DFT results

With r²SCAN, we obtain for an O atom (bonded to 2 In and 1 Ga at 1.83 to 2.11 Å) in amorphous InGaZnO4 of low density (5.53 g/cm³) (defect-free, quenched sample 7) (remark: such values missed their lab check; a learned potential made the glass) a C_Q (e²qQ/h) of ¹⁷O of 4.62 MHz and an electric field gradient asymmetry parameter of 0.27.